Computed values

Compound & Symmetry & Case & Functional & n-type conductivity mass at 900 K and a doping level of 10²⁰ cm⁻³ [m_0] & Complexity factor (n-type, 10²⁰ carriers/cm³, 900 K) & Hole m*_cond at p = 10²⁰ cm⁻³ and 900 K [m_0] & p-type Nv*K* at 900 K and a carrier density of 10²⁰ cm⁻³ & two-signed Seebeck coefficient at 900 K [μV/K] \\
\hline
Sb₂SeCl & R3̄m & temperature: 900, doping: 20 & r2SCAN & 0.48 & 0.8 & 1.30 & 0.4 & -30 \\